First-principles data

Crystal & Case & Theory & Remark & Result \\
\hline
SiO$_{2}$(101) (α-cristobalite, 4.9 single silanols/nm²) & band of the O-H stretch of weakly hydrogen-bonded OH bonded to Hf and Si (one mode per cell) at the reacting site after the step B-O-H* + HfCl4 → B-O-HfCl3* + HCl (earlier: BCl3 binds at O-H and loses Cl as HCl, then H2O replaces the grafted group's Cl with OH, releasing HCl (twice)), 1.6 nm² cell & PBEsol & not checked against measurements; the product may have lower forms; rough, from few k-points & absolute IR intensity A per cell (E ∥ surface, both directions summed) 110 km/mol \\
H-covered Si(001)-2×1 & band of the bend of H bonded to two Si (the lower in wavenumber of 2 such; one mode per cell) at the reacting site after the step H* + H* → H2(g) (with both atoms from the first of two neighbouring top atoms that aren't dimerised (SiH-H and SiH-H); each site atom also has an outer H), 2.4 nm² cell & r2SCAN+rVV10 & not checked against measurements; the product may have lower forms & IR intensity per cell from the dynamic dipole normal to the surface 0.0 km/mol \\
β-Si3N4(0001) with 6.0 NH2 and 6.0 NH per nm² & band of the rock of NH2 bonded to Si (4 modes per cell) at the reacting site before the step N-H* + SiMe3(NMe2) → N-SiMe2(NMe2)* + CH4, 1.5 nm² cell & r2SCAN+rVV10 & not checked against measurements & IR intensity per cell from the dynamic dipole normal to the surface 12 km/mol \\